First-principles data

| formula | case | method | remark | log10 of the net rate per site in s⁻¹, ignoring competing reactions (250 °C) | log10 of the net rate per site in s⁻¹, ignoring competing reactions (400 °C) | log10 of the net rate per site in s⁻¹, ignoring competing reactions (550 °C) |
|---|---|---|---|---|---|---|
| a-SiO$_2$ slab with 4.1 surface OH per nm² | reaction O-[C6H15Si]* + MoCl5 → O-MoCl4* + [C6H15Si]Cl at a full inhibitor layer of (tert-butyl)(dimethylamino)dimethylsilane (bound by SiMe2(tBu)(NMe2) + H* → SiC6H15* + C2H7N; 2.1 per nm²), less one molecule per cell,, 1.45 nm² supercell, gas pressure 10 Pa | transition-state theory on r2SCAN+rVV10 | not checked against measurements; one patch of a glass that a learned potential made; the slab has a lower form; with estimated vibrations | -11.4 | -9.1 | -7.5 |